β1-Cu3Al; PBE; volume: 12.6 Å³ per atom
ScVGe4 (F222), (110) surface, 6.6 Å film; LDA; electronic DOS in a window of about ±0.2 eV centered on the Fermi energy: 0.628 states/eV per atom
MnFeCo3Ni3 (P4mm), Ni-site Pd (Pd_Ni) (next to 4 Co, 4 Fe and 4 Ni), x_Pd = 16.7%; LDA; electronic DOS in a window of about ±0.4 eV centered on the Fermi energy: 1.344 states/eV per atom; spin polarization near the Fermi level: -13.22 %; net spin magnetization integrated over the cell: 22.94 Bohr magnetons; largest local magnetic moment (spin contribution): 2.703 Bohr magnetons
ordered In0.5Al0.25Ga0.25P(010) surface (Cm), 10.1 Å thick; r2SCAN; ionization potential: 5.59 eV
monoclinic barium bismuthate (C2/m), neutral C at an interstitial site (C_i), 30-atom cell, μ_i = μ_i(pure element); SevenNet-0 (machine-learned potential); formation energy E_f: 0.98 eV
Sr2Co2O5 (P4/mmm), O-site N (N_O) (site 2 of 2), x_N = 20%; WC (remark: doubtful); electronic DOS in a window of about ±0.4 eV centered on the Fermi energy: 0.609 states/eV per atom; spin polarization near the Fermi level: -56.13 %
ordered Na2Si0.5Ge0.5O3 (Cm); r2SCAN (remark: doubtful: it includes the strain energy of another functional's geometry); formation energy per atom: -2.24 eV atom⁻¹
Zr4CN3 (C2/m), (010) surface, 8.1 Å film; PBE; electronic DOS in a window of about ±0.2 eV centered on the Fermi energy: 0.373 states/eV per atom
Al6As3SbP2 (Cm), neutral Sb-on-P antisite, 36-atom cell, from the pure elements; PBEsol; formation energy E_f: 1.20 eV
CdI2-type hafnium disulphide, atomically thin sheet, layer count 3; r2SCAN+D3(BJ); EA: 5.12 eV
NbNiSi (F-43m), (110) surface, 6.0 Å film; PET-OMat-S (machine-learned potential); E_surf: 1.87 J/m2
InAl5Sb6 (C222), neutral H at an interstitial site (H_i), 24-atom cell, μ_i = μ_i(pure element); PBE (remark: doubtful: it includes the strain energy of another functional's geometry); formation energy E_f: 1.36 eV
aluminum arsenide (I-4m2), neutral Al-site vacancy (V_Al), 32-atom supercell at -1% equibiaxial strain parallel to (001), Al-rich growth conditions; MACE-MPA-0 (machine-learned potential); formation energy E_f: 3.29 eV
ordered GeS0.5Se0.5, atomically thin sheet; HSE06; EA: 3.05 eV
rubidium ozonide (I4/mcm); PBE+D3(BJ) (remark: doubtful); electronic DOS in a window of about ±0.4 eV centered on the Fermi energy: 0.678 states/eV per atom
KTl2Bi3S6 (C2/m); LAK (remark: doubtful: it includes the strain energy of another functional's geometry); formation energy per atom: -0.67 eV atom⁻¹
KLaTi2O6 (Amm2), neutral Ti vacancy, 40-atom cell, from the pure elements; MACE-MPA-0+D3(BJ) (machine-learned potential); formation energy E_f: 14.41 eV
aluminium tantalate(010) surface (Pbcn), 16.9 Å thick; HSE06@PBE; computed minimum direct energy gap: 5.245 eV
CoAl2, (001)-oriented slab, thickness ≈ 8 Å, Ga substituted for the outermost Al; PBE; electron work function: 4.13 eV
WGeSi (Cmcm), (001) surface, 11.6 Å film; PBE; electron work function: 4.39 eV
Ti2NBr (P-6m2), ε_biaxial = -1%, strain plane (0001) in the ordered-cell basis; PBEsol; cell parameter a: 3.035 Å; unit-cell edge length c: 6.491 Å
Rb2PdC2 (P-3m1); r2SCAN (remark: doubtful: it includes the strain energy of another functional's geometry); formation energy per atom: -0.09 eV atom⁻¹
germanium(111) surface, 10.0-Å-thick slab passivated with hydrogen; PBE; centre-to-centre vertical distance between the film's highest and lowest atoms other than hydrogen: 7.354 Å; minimum pair distance r_min (H atoms omitted): 2.479 Å
monoclinic indium monoselenide, atomically thin sheet, layer count 2; SevenNet-l3i5+D3(BJ) (machine-learned potential); cleavage energy: 0.47 J/m2
ordered AlAs0.875P0.125 (P3m1); PBE+D3(BJ) (remark: doubtful: it includes the strain energy of another functional's geometry); AlAs–AlP mixing energy (P63mc endmembers as reference): 2.607 meV/atom
GaAl2NAs2 (Imm2); LDA; electronic DOS in a window of about ±0.2 eV centered on the Fermi energy: 0.033 states/eV per atom
ordered CdIn0.5Ga1.5O4 (R-3m), O-site N (N_O) (next to 1 Cd and 3 Ga), on 1 of 16 sublattice sites; LDA; net spin magnetization integrated over the cell: 1 Bohr magnetons; largest local magnetic moment (spin contribution): 0.658 Bohr magnetons
PbFe2ZrO6 (R3); PBE (remark: not the ground state); largest local magnetic moment (spin contribution): 3.679 Bohr magnetons
β-silicon nitride(0001) surface, 4.4 Å thick; LDA; ionization potential: 6.10 eV
CoNi2Si6(100) surface (Immm), 7.6 Å thick; r2SCAN; E_surf: 1.58 J/m2
Na3As-type rubidium arsenide(0001) surface, 21.8 Å thick; r2SCAN; computed electronic band gap: 0.23 eV
ordered CdS0.5Se0.5 (R3m), neutral S-on-Se antisite (S_Se) (site 2 of 2), 32-atom cell, μ_i = μ_i(pure element); PET-OMat-S (machine-learned potential); formation energy E_f: -0.05 eV